DFT-r2SCAN gives Pd substituting for Au in Ca2AuAg (Fm-3m) (1 in 8) a near-Fermi-level density of states (DOS, window half-width ≈ 0.4 eV) of 0.591 states/eV per atom.

r²SCAN+rVV10 gives Fe8 Mo3 Sc1 (P3m1, trigonal) (remark: doubtful) a near-Fermi-level density of states (DOS, window half-width ≈ 0.4 eV) of 0.827 states/eV per atom, a spin polarization near EF of 11.97 % and a largest single-site spin moment (m_max) of 2.730 Bohr magnetons.

r²SCAN+rVV10 predicts that Zr_La (15-fold site) in Al1 La3 O1 (Cmcm, orthorhombic) (1 in 18) has a near-Fermi-level density of states (DOS, window half-width ≈ 0.4 eV) of 0.768 states/eV per atom.

r²SCAN+D3(BJ) gives neutral Vac_Mo (site 1 of 2) in Ba1 Mo1 O3 (R-3m, rhombohedral) (30-atom cell) a near-Fermi-level density of states (DOS, window half-width ≈ 0.4 eV) of 0.242 states/eV per atom, a spin polarization near EF of 73.93 % and a largest single-site spin moment (m_max) of 0.973 Bohr magnetons.